Calculations on Cd₅ZnS₅Se (P2) (-3% axial strain in the [001] direction) with r2SCAN meta-GGA yield a volume of 25 Å³ per atom.
Calculations on KYSn₂O₆ (Amm2) (at 7.5 GPa) with DFT-LDA yield a hole mass (harmonic mean over directions) of 1.594 m_e.